At the transition-state theory on r²SCAN+rVV10 level, one NH3 molecule in hydrogenated silicon-rich silicon nitride (SRN, a-SiN:H, H atomic fraction 13%) represented by Si$_{52}$N$_{56}$H$_{16}$ (at the bottleneck of one simulation cell, centered 1.57 Å from the nearest atom of the unperturbed glass, shortest guest–host contact H···H 1.31 Å) (remark: not checked against measurements; the glass is a bond-switching model; bonds of the glass change; may hold only below about 10^5 Pa; for the intact gas, which may also react with the glass; the gas only turns or shifts at the saddle; a lower path may be missing; uncertain by an order of magnitude or more; a real film may be far more permeable) shows a base-10 logarithm of the gas permeability of that cell in mol/(m·s·Pa) at 25 °C in the dilute limit of -72.6.